First-principles data

Q: What does r2SCAN+rVV10 give for dolomite-type BaTi(BO3)2 (space group R-3)?
A: The density is 4.24 g/cc, the formation energy ΔEcp relative to the most competing phases is 8 meV/atom and the E_coh per atom is 6.78 eV per atom.